Simulation summary

the gas-phase ion-pair formation e⁻ + MoMe(CO)3 → Mo(CO)3⁺ + CH3⁻ + e⁻ / B2GP-PLYP-D3(BJ)//ωB97X-D3(BJ) (remark: not checked against measurements) / thermodynamic energy threshold E_thr at 0 K 9.83 eV
gas-phase dissociative electron attachment e⁻ + SiMeF2 → SiF2⁻ + CH3 / PBE0-D3(BJ)//ωB97X-D3(BJ) (remark: not checked against measurements) / thermodynamic energy threshold E_thr at 0 K 1.49 eV
the gas-phase dissociative electron attachment e⁻ + GeMe(OH)2 → GeMe(OH)⁻ + OH / r2SCAN-D4//ωB97X-D3(BJ) (remark: not checked against measurements) / thermodynamic energy threshold E_thr at 0 K 2.42 eV
the gas-phase dissociative ionization e⁻ + PdCpF → PdF + Cp⁺ + 2 e⁻ / B2GP-PLYP-D3(BJ)//ωB97X-D3(BJ) (remark: not checked against measurements; a ground state's spin is unsure) / thermodynamic energy threshold E_thr at 0 K 10.58 eV
gas-phase dissociative ionization e⁻ + ReO3Me → ReO2Me + O⁺ + 2 e⁻ / B2GP-PLYP-D3(BJ)//ωB97X-D3(BJ) (remark: not checked against measurements) / thermodynamic energy threshold E_thr at 0 K 20.40 eV
dissociative electron attachment to gas-phase SeH(NCO) producing SeH⁻ and NCO / PBE0-D3(BJ)//ωB97X-D3(BJ) (remark: not checked against measurements) / thermodynamic energy threshold E_thr at 0 K 0.43 eV
electron-impact dissociative attachment of GeFBr2 gas forming GeBr2 and F⁻ / PBE0-D3(BJ)//ωB97X-D3(BJ) (remark: not checked against measurements) / thermodynamic energy threshold E_thr at 0 K 0.01 eV
H2O⁺ + Pt(CO)2 + 2e⁻ fragmentation channel of gas-phase Pt(CO)2(OH2) under electron impact / CCSD(T)//ωB97X-D3(BJ) (remark: not checked against measurements) / thermodynamic energy threshold E_thr at 0 K 12.58 eV